DFT results

With r²SCAN, we obtain for monoclinic Ba$_{3}$YAl$_{2}$O$_{8}$ in P2/c a calculated E$_{g}$ of 1.21 eV.
Calculations on monoclinic VSI in P2$_{1}$/m with HSE06 yield a calculated E$_{g}$ of 0.18 eV.
Calculations on trigonal MgPtSbO$_{6}$ in P$\bar{3}$1c with HSE06 yield a calculated E$_{g}$ of 0.00 eV.
With r2SCAN+rVV10, we obtain for orthorhombic Cs$_{2}$NbTe$_{3}$ in Cmcm a calculated E$_{g}$ of 0.74 eV.
With HSE06, we obtain for tetragonal Pd$_{2}$CrSe$_{4}$ in P4$_{1}$22 a calculated E$_{g}$ of 0.00 eV.
Measurements on SrPd2As2 (ThCr2Si2 type, collapsed tetragonal, I4/mmm) find a band gap of 0 eV (a metal, no gap). Calculations on tetragonal SrPd$_{2}$As$_{2}$ in I4/mmm with r²SCAN yield a calculated E$_{g}$ of 0.00 eV.
Calculations on U3Cu2Sb3 in P63/mmc with r²SCAN yield a calculated E$_{g}$ of 0.00 eV.
With HSE06, we obtain for triclinic LaNbO$_{3}$(TeO$_{3}$) in P$\bar{1}$ a calculated E$_{g}$ of 4.84 eV.